Computed values

With rSCAN, we obtain for S substituting for N (next to 3 Al and 1 Ga) in GaAl3N2P2 in Cm (1 in 8) (remark: doubtful: it includes the strain energy of another functional's geometry) a substitutional energy of 0.25 eV.
Calculations on the Al3IrHf3Si2(10-10) surface in P-62m (11.3 Å thick) with optB88-vdW (remark: doubtful: it includes the strain energy of another functional's geometry) yield a surface energy per unit area of 1.53 J m-2.
Calculations on a (10-10) film of La6In2Sb (about 8 Å thick (on the ordered crystal's own axes), with Ga for the outermost In) with AM05 yield an electron work function of 2.14 eV.
With BEEF-vdW, we obtain for the CoCr2B2(101) surface in P4/mbm (9.1 Å thick) a DOS within ~0.2 eV of EF of 0.984 states/eV per atom, a spin polarization near the Fermi level of -5.03 % and a largest atomic spin magnetic moment of 3.054 Bohr magnetons.